Simulation summary

one HCl molecule on free-standing graphene with a six-atom hole (one ring) whose 6 rim atoms each carry one H, at the transition state for passing through
functional: r2SCAN+rVV10
out-of-plane distance of the mass center from the middle plane of the sheet: 0.11 angstrom
lateral COM distance from the defect centre: 0.01 angstrom
acute angle between the line from the molecule's Cl to its H and the sheet's normal: 77 degrees
molecular Bader charge: 0.00 e
shortest distance from the molecule's H to the sheet's H: 1.75 Å
minimum Cl(molecule)–H(membrane) separation: 2.10 angstrom

one CH4 molecule on free-standing monolayer h-BN with a triangular nine-atom hole (six B and three N) whose 9 rim atoms each carry one H, at its physisorption site
functional: r2SCAN+rVV10
out-of-plane distance of the mass center from the middle plane of the sheet: 1.61 angstrom
lateral COM distance from the defect centre: 0.81 angstrom
molecular Bader charge: 0.00 e
minimum C(molecule)–H(membrane) separation: 2.66 angstrom
shortest distance from the molecule's H to the sheet's H: 2.28 Å
longest C-H bond length in the molecule: 1.092 Å

one CO molecule on a defect-free, unsupported hexagonal SiO$_{2}$ bilayer membrane, at its physisorption site
functional: r2SCAN+rVV10
out-of-plane distance of the mass center from the middle plane of the sheet: 4.47 angstrom
angle between the line from the molecule's O to its C and the normal that points away from the sheet: 62 degrees
molecular Bader charge: 0.00 e
minimum C(molecule)–O(membrane) separation: 3.22 angstrom
shortest distance from the molecule's O to the sheet's O: 3.24 Å
minimum C(molecule)–Si(membrane) separation: 3.88 angstrom

one H2O molecule on free-standing monolayer 1H-WS2 with two S vacancies, one in each face and as close as they can be, in its physisorption well
functional: r2SCAN+rVV10
remark: the molecule can also react with the sheet
out-of-plane distance of the mass center from the middle plane of the sheet: 3.62 angstrom
lateral COM distance from the defect centre: 0.13 angstrom
angle between the line from the molecule's O to the mean of its H and the normal that points away from the sheet: 111 degrees
molecular Bader charge: -0.04 e
minimum H(molecule)–W(membrane) separation: 3.12 angstrom
longest O-H bond length in the molecule: 0.969 Å

one O2 molecule on free-standing pristine monolayer 1H-MoS2, at its physisorption site
functional: r2SCAN+rVV10
out-of-plane distance of the mass center from the middle plane of the sheet: 4.64 angstrom
acute angle between the molecule's axis and the sheet's normal: 89 degrees
molecular Bader charge: -0.01 e
minimum O(molecule)–S(membrane) separation: 3.45 angstrom
O-O bond length in the molecule: 1.224 Å
max. atomic displacement (sheet): 0.00 angstrom